H interstitial in amorphous In-Zn-O (In:Zn = 1:3), realization no. 2 of the 153-atom cell / HSE06 hybrid DFT (remark: a learned potential made the glass; the activation energy is too high, to judge by measurements) / minimax barrier for long-range diffusion starting at the lowest-energy site, charge state +1 1.53 eV
Al atom at the [1-100]-axis symmetric tilt grain boundary on the (11-24) plane of hcp Ru, solute coverage of one atom per 0.65 nm² / DFT (PBEsol) (remark: only its sign in r2SCAN was checked against measurements) / ΔW_sep per solute atom (Rice-Wang), solute at the most stable site of either fracture surface, negative for embrittlement -1.06 eV
reaction Ir(Me-amd)(CO)2* + H* → Ir(CO)2* + HMe-amd* on Ir(111), HMe-amd: N,N'-dimethylacetamidine, Me-amd: N,N'-dimethylacetamidinate / harmonic transition-state theory on optB88-vdW//rev-vdW-DF2 (remark: the same calculation in rev-vdW-DF2 missed its lab check on barriers; DFT didn't follow the whole path) / log10 of the site-normalized forward rate constant in s⁻¹ at unit coverages, 200 °C -2.0 / log10 of the site-normalized forward rate constant in s⁻¹ at unit coverages, 300 °C 0.0 / log10 of the site-normalized forward rate constant in s⁻¹ at unit coverages, 400 °C 1.4 / lg(k_rev/s⁻¹) at 300 °C, site-normalised, unit coverages 4.0
amorphous Si3N4 surface with 4.3 NH2 nm⁻² and 4.3 NH nm⁻², HCOOH adsorbed, 1.16 nm² slab cell, gas phase at 10 Pa / transition-state theory on ωB97M-V//r2SCAN+rVV10 (remark: not checked against measurements; one patch of a glass that a learned potential made; the slab has a lower form) / log10 θeq of the intact molecule at 250 °C, neglecting reactions -4.9
ZnO, diffusion of zinc-site calcium via zinc vacancies, path: the lowest for long-range travel within one plane, charge -2 / DFT (PBEsol) (remark: not checked against measurements) / migration barrier Em 1.12 eV
transition state in the aqueous cleavage of the Si-O bond of Si(CH3)(OH)2-OSi(OH)3 (a cluster model of a low-k organosilicate) by water (helped by H3PO4), 3 further explicit waters, etchant at 1 mol/L, direct path with no adduct; at this point: Si-O forms, Si-O breaks and 2 H transfers / B3LYP-D4/C-PCM / r(Si–O_leaving) 1.898 Å / magnitude of the unstable-mode frequency 558 cm⁻¹ / d(Si–O) of the forming bond 1.949 Å / angle between the forming bond and the leaving-group bond 179 deg
formation of AlH(CH2)(CH3) and CH4 from AlH(CH3)2 and CH3 via gas-phase abstraction / ωB97X-D3(BJ) / Al Hirshfeld charge (first product) 0.52 e / new C–H bond length in the second product 1.10 Å / C–H Mayer bond order in the second product (new bond) 1.00 / Hirshfeld charge of the carbon atom in the second product -0.17 e
hydroxylated α-quartz SiO2(0001) with 9.7 geminal silanols per nm², etch step (*O)2Si(OH)2 + HF(g) + H2O(g) → (*O)SiF(OH)2 + *OH + H2O(g) (HF breaking the Si-O back bond, with H2O as the proton's relay), cell area 1.44 nm² / r2SCAN+rVV10 (remark: this method missed its lab check on barriers; a better way to the gas may need less) / effective barrier including desorption, defined as the largest rise from any state to a later state 1.51 eV
amorphous Ta2O5 with 4.7 OH per nm², reaction O-H* + HfCl4 → O-HfCl3* + HCl at a full inhibitor layer of trimethoxy(propyl)silane (bound by Si(nPr)(OMe)3 + H* → SiC5H13O2* + CH4O; 1.6 per nm²), less one molecule per cell,, 1.27 nm² cell, gas at 10 Pa / transition-state theory on ωB97M-V//r2SCAN+rVV10 (remark: not checked against measurements; one patch of a glass that a learned potential made; the slab has a lower form; with estimated vibrations) / Arrhenius activation energy Ea with the adsorbed state as initial state, T = 250 °C 0.62 eV / log10 of the rate constant from the adsorbed state in s⁻¹ at 250 °C 7.1 / log10 of the reactive sticking coefficient at 250 °C 0.0
wurtzite GaN with Zn on 4.17% of the cation sites and Hf on 4.17% of the cation sites, stress-free, one quasi-random Ga44Zn2Hf2N48 cell / r2SCAN meta-GGA (remark: not checked against measurements) / a 3.204 Å / cell parameter c 5.199 Å
asymmetric 35.4° grain boundary (1 -4 1)/(-11 -4 5) (Σ27) in bcc Mo / r2SCAN meta-GGA / ΔV/A 0.23 Å / shortest Mo–Mo interatomic distance 2.41 Å
diamond cubic Si [Fd-3m], Cu on Si's site, charge +1, spin 1, about C3v symmetry, nucleus: Si with 4 Si at 2.35 to 2.38 Å, 5.87 Å from the atom with the most spin, mean of 3 alike / HSE06 hybrid DFT (remark: the ground state is unsure; the isotropic part lacks core polarization) / smallest-magnitude principal value of the ²⁹Si hyperfine tensor -3.33 MHz / ²⁹Si hyperfine parameter A2 (principal values ordered by magnitude) -3.60 MHz / largest-magnitude principal value of the ²⁹Si hyperfine tensor -8.83 MHz